DFT results

2H-MoS2, hydrogen–rhenium defect pair (H(i)–Re(Mo)), 2H phase, experimental lattice parameters, 0 charge state, Cs symmetry by hybrid DFT (HSE06) -> H–S bond length at the defect 1.381 angstrom